Formula  Space group  Case  Theory  Remark  Lowest optical phonon at the zone centre (negative if imaginary) [cm⁻¹]
CoAu6  R-3m, #166  -  EAM (force field)  -  23.30
Cu2Mo2O7  P-1, #2  -  HSE06  -  36.41
MgSnZn2O4  P2/m  -  MACE-MPA-0 (machine-learned potential)  -  -152.1
La2Y4Li5Cd  I4/mmm  -  SevenNet-l3i5 (machine-learned potential)  -  42.89
CuInSbO4  Imma, #74  -  PBEsol  -  -428.1
hexagonal close-packed Lu  -  +0.75% uniaxial deformation along [11-20]  r2SCAN  -  68.96
CrPd12  Im-3  -  PET-OMat-S (machine-learned potential)  not the ground state  79.77
Sc4PdAg2Ga  R-3m, #166  -  MACE-MPA-0 (machine-learned potential)  -  49.60
In2PAs  P-3m1, #164  -  GFN1-xTB (tight binding)  doubtful: it relaxed to a cell whose proportions differ from the given one's by over 8%  36.49
Pb2NbIrO6  Fm-3m, #225  -  LDA  -  -141.7
Sn3Zn2CdS3Se3  Cm, #8  -  MACE-MPA-0 (machine-learned potential)  -  11.10
Sn2Ge9Si5  R3m, #160  -  PET-OMat-S (machine-learned potential)  -  30.01